amorphous In-Ga-Zn oxide (In:Ga:Zn = 2:3:1), O atom (bonded to 2 In and 1 Zn; 2.64 Å from the defect) at interstitial H (charge -1; as H on metal; nearest metals In at 1.8 Å, In at 2.1 Å, Ga at 2.7 Å, Ga at 2.8 Å and In at 3.2 Å) | r²SCAN (remark: not checked against measurements; a learned potential made the glass; the structure isn't a minimum in HSE06; usually not the lowest form at this charge; includes a lasting rearrangement of the glass; without the cell's charged background, about 0.2 eV higher per unit of positive charge; with the core hole its sign may differ) | ΔE$_{B}$(O 1s, initial state) with respect to the pristine-film O average -0.35 eV | O 1s binding energy shift in the initial-state approximation, relative to the same atom without the defect -0.23 eV
cubic Y2O3 (Ia-3), Ge on Y's site next to interstitial H, charge +2, C1 symmetry | PBEsol at r2SCAN's lattice | hydrogen–oxygen bond distance in the defect center 1.010 Å | H···A distance (A = nearest acceptor faced by the defect H, here O) 1.713 Å
α-cristobalite SiO$_{2}$(101) surface with 4.9 single silanol groups per nm², band of the O-H stretch of OH bonded to Ge (one mode per cell) at the reacting site before the step Ge-O-H* + HfCl4 → Ge-O-HfCl3* + HCl (earlier: GeCl4 binds at O-H and loses Cl as HCl, then H2O replaces the grafted group's Cl with OH, releasing HCl (three times)), 1.6 nm² cell | PBEsol (remark: such values missed their lab check in r2SCAN+rVV10) | harmonic vibrational wavenumber ν̃ 3699 cm⁻¹
an intermediate of the gas-phase ligand exchange Ni(EtCp)2 + AlCl3 → Ni(EtCp)Cl + Al(EtCp)Cl2, triplet, with both the old and the new bonds | ωB97X-D3(BJ) | distance between the Al and C atoms that become bonded in the reaction 2.04 Å | bond order (Mayer) of the Al–C bond formed on going from reactants to products 0.94
Sc-doped InAs (F-43m, 2.8×10²⁰ cm⁻³, 1.56% of In sites substituted), periodic array of neutral dopants, at the undoped r2SCAN+rVV10 lattice, no spin-orbit coupling | LAK on r2SCAN geometries (remark: not checked against measurements) | centroid of the lowest Sc d-derived conduction-band level above the VBM 2.02 eV | low-energy edge of the lowest scandium d level in the conduction band above the valence-band edge 1.94 eV | upper band edge of the lowest Sc d-like conduction-band state above the valence band maximum 2.11 eV | fractional occupation of the lowest Sc d level in the CB 0.0 % | Sc character of the lowest Sc d-derived conduction-band level 58 %
reaction Pt(MeCp)(CH3)2* → Pt(CH3)2* + (MeCp)* on Si-terminated PtSi(011) (axes b < a < c) | rev-vdW-DF2 (remark: this method missed its lab check) | activation barrier relative to the adsorbed reactant 0.31 eV
gas-phase reaction of AlH(CH$_{3}$)$_{2}$ with (CH$_{3}$)$_{3}$CNH$_{2}$ to form Al((CH$_{3}$)$_{3}$CNH)(CH$_{3}$)$_{2}$ by proton transfer and H$_{2}$ elimination | r2SCAN-D4//ωB97X-D3(BJ) | enthalpy of reaction at 298 K -90.6 kJ/mol
β-Si$_{3}$N$_{4}$(0001) with 6.0 Si-H and 6.0 NH per nm², etch step (*N)2(*NH)SiH + HF(g) + NH3(g) → (*N)2(*NH)SiF + H2(g) + NH3(g) (HF replacing H, with NH3 as the proton's relay), 1.50 nm² cell | r2SCAN+rVV10 | slab valence band maximum (VBM) including surface states, relative to vacuum, before reaction -5.15 eV | slab LUMO energy vs. vacuum before the reaction step -0.63 eV | highest occupied energy level of the slab relative to vacuum after the reaction step and removal of any gaseous product -5.27 eV | lowest unoccupied eigenvalue of the reacted slab, referenced to the vacuum level, with no gas-phase products present -0.74 eV
reaction Ni(tmeda)Cl2* → NiCl2* + tmeda* on Ni/Si-terminated NiSi(111) precovered with 7.8 Ni per nm², 1.54 nm² cell, tmeda: tetramethylethylenediamine | harmonic transition-state theory on optB88-vdW//rev-vdW-DF2 (remark: the same calculation in rev-vdW-DF2 missed its lab check on clean surfaces' barriers; the path may rise further; only an estimate, as no saddle converged; may be too fast, as any rise to the separated fragments isn't counted) | log10 of the fraction of gas-phase collisions with the surface that lead to reaction at 300 °C 0.0
supported 3-atom In cluster on hydroxylated m-HfO$_{2}$($\bar{1}$11) bearing 2.3 terminal and 2.3 bridging OH groups per square nanometre, lowest form found, unreacted with the surface | r2SCAN+rVV10 (remark: this method missed its lab check) | island binding energy per atom with respect to well-separated adatoms (> 0 if bound) 0.21 eV | E_(N−1) + E$_{1}$ − E$_{N}$ (adsorbed clusters and isolated adatom) 0.40 eV | E$_{b}$/n relative to isolated gas-phase atoms (positive = bound) 1.83 eV
the gas-phase dissociative electron attachment e⁻ + ScCl2(OiPr) → ScCl2⁻ + OiPr | CCSD(T)//ωB97X-D3(BJ) (remark: not checked against measurements; spin-contaminated) | thermodynamic threshold (T = 0 K) 3.87 eV
(001)-oriented anatase TiO$_{2}$ after surface hydroxylation (4.7 × 10¹⁴ terminal OH groups/cm²), N atom (bonded to N and C) of intact adsorbed benzotriazole, coverage 0.78 per nm² | r2SCAN on r2SCAN+rVV10 geometries (remark: the real surface's full reconstruction is left out) | ground-state partial charge on N from Bader analysis -0.60 e | Bader charge of N with the core hole (hole charge included) -0.72 e | gain in QTAIM electron population of the adsorbate due to the core hole (exaggerates the charge transfer) 0.13
RuSi (Pm$\bar{3}$m), platinum diffusion by exchange with a vacancy, on Si's site, paired with a vacancy of Si | RPBE on r2SCAN geometries (remark: not checked against measurements; an upper bound; activation energies built on it missed their lab check) | migration barrier in all three dimensions 2.36 eV | highest saddle-point energy for solute jumps, relative to the most stable solute–vacancy pair 1.39 eV
hydroxylated monoclinic ZrO2(001), with 7.5 bridging OH per nm², band of the O-H stretch of OH bonded to two Zr (one mode per cell) at the reacting site after the step O-H* + HfCl4 → O-HfCl3* + HCl, 1.1 nm² cell | PBEsol (remark: not checked against measurements; the product may have lower forms) | surface-normal component of the infrared intensity per cell 27 km/mol
H interstitial in amorphous In-Sn-Zn-O (In:Sn:Zn = 1:1:1), mean over samples, Fermi level at the conduction band minimum, against ½H2 | HSE06 (relaxed in HSE06) (remark: a learned potential made the glass; the activation energy is too high, to judge by measurements on In-Ga-Zn oxides) | formation energy of the most stable site plus percolation barrier for migration, charge +1 -0.04 eV
SiHF(a) → SiF(a) + H(a) on the Ir(100) facet | RPBE//rev-vdW-DF2 (remark: not checked against measurements) | ΔE$_{r}$ (each adsorbed species calculated separately) -1.58 eV